Simulation summary

We ran hybrid DFT (HSE06) on Si on Sb's site in GaAlSb2 (P-4m2) (an ordered alloy, with the pure elements as reservoirs) (remark: not checked against measurements) and found that its defect formation energy at mid-gap is 0.80 eV, its stable charge state q at midgap E_F is -1 e and its E_f(q = -1, E_F = E_VBM) is 1.35 eV.
When Nb replacing Mg (Nb_Mg) in ordered Mg0.5Zn0.5O (Pmc21, No. 26) (an ordered alloy, with the pure elements as reservoirs) is calculated with r2SCAN with HSE06 band edges (remark: an unsure finite-size correction; not checked against measurements), the defect formation energy at mid-gap is -0.14 eV and the stable charge state q at midgap E_F is 3 e.
We ran hybrid DFT (HSE06) on Ca replacing Cd (Ca_Cd) in wurtzite cadmium sulphide (with the pure elements as reservoirs) (remark: not checked against measurements) and found that its defect formation energy at mid-gap is -2.39 eV, its stable charge state q at midgap E_F is 0.00 e and its E_f(q = 0, E_F = E_VBM) is -2.39 eV.
When Nb replacing Zn (Nb_Zn) in ordered ZnSe0.25S0.75 (P-43m, No. 215) (an ordered alloy, with the pure elements as reservoirs) is calculated with rev-vdW-DF2 with HSE06 band edges (remark: not checked against measurements), the defect formation energy at mid-gap is 1.89 eV and the stable charge state q at midgap E_F is 1 e.
We ran rev-vdW-DF2 with HSE06 band edges on Pt at an interstitial site (Pt_i) in rhombohedral bismuth telluride (R-3m, No. 166) (with the pure elements as reservoirs) (remark: a lower state may be missing; not checked against measurements) and found that its defect formation energy at mid-gap is 0.84 eV and its stable charge state q at midgap E_F is 0.00 e.
We ran rev-vdW-DF2 with HSE06 band edges on Mn on In's site in InAl3P4 (P-43m) (an ordered alloy, with the pure elements as reservoirs) (remark: not checked against measurements) and found that its defect formation energy at mid-gap is 0.74 eV and its stable charge state q at midgap E_F is -1 e.
When Mn at an interstitial site (Mn_i) in Al7BN8 (Cm, No. 8) (an ordered alloy, with the pure elements as reservoirs) is calculated with hybrid DFT (HSE06) (remark: a lower state may be missing; a hybrid suits this metal reservoir poorly; not checked against measurements), the defect formation energy at mid-gap is 2.12 eV, the stable charge state q at midgap E_F is 1 e, the E_f(q = +3, E_F = E_VBM) is -3.03 eV, the E_f(q = +2, E_F = E_VBM) is -2.40 eV, the E_f(q = +1, E_F = E_VBM) is -0.40 eV and the E_f(q = -1, E_F = E_VBM) is 6.69 eV.
We ran r2SCAN+rVV10 with HSE06 band edges on interstitial Au in zinc-blende GaSb (F-43m) (with the pure elements as reservoirs) (remark: an unsure finite-size correction; a lower state may be missing; not checked against measurements) and found that its defect formation energy at mid-gap is 1.77 eV and its stable charge state q at midgap E_F is 1 e.